First-principles data

## Cl1 O4 Rb1 [Cmcm]
MACE-MPA-0 (machine-learned potential) results
heat of formation: -0.83 eV atom⁻¹
experimental value: Cl1 O4 Rb1 (Pnma): formation enthalpy -435 kJ/mol, or -0.751 eV/atom (298 K)